DFT-HSE06 predicts that marcasite ferrous disulfide (space group Pnnm) ([010] axis strained uniaxially by +1.2%) has a computed energy gap of 2.22 eV.
DFT-r2SCAN predicts that Sr2Pd3CuBi4 (space group P-4m2) (uniaxial [100] strain of -2.4%, laterally clamped) has an average DOS within approximately ±0.2 eV of the Fermi level of 0.422 states/eV per atom, an energy relative to the unstrained structure of 3.314 meV atom⁻¹ and a σ (uniaxial, tension positive) of -2.030 GPa.
HSEsol predicts that Sn3Zr2SSe9 (space group P3m1) ([11-20] axis strained uniaxially by +3%) has a computed lowest direct band-gap energy E_dir of 1.529 eV.
vdW-DF2 gives Cr3Si-type Nb3Si ((111) biaxial strain, ε = +1.2%) an average DOS within approximately ±0.2 eV of the Fermi level of 1.376 states/eV per atom.
DFT-r2SCAN gives Lu2NBi (space group P4/nmm) (at p = 2 GPa) a change in cell volume of -2.372 %.
MS1 predicts that AuSbO2 (space group R-3m) ((0001) biaxial strain, ε = -1%) has an energy relative to the unstrained structure of 1.208 meV atom⁻¹ and an average in-plane stress (σxx + σyy)/2 (tensile > 0) of -0.979 GPa.
DFT-PBEsol predicts that Ce2Pt4ZnSn3 (space group P-4m2) ((110) biaxial strain, ε = -2.25%) has an atomic volume of 20.9 A^3/atom.
PET-OMat-S (machine-learned potential) gives rock salt neptunium monosulfide (remark: without LO-TO splitting) a highest Γ-point phonon frequency of 286 1/cm.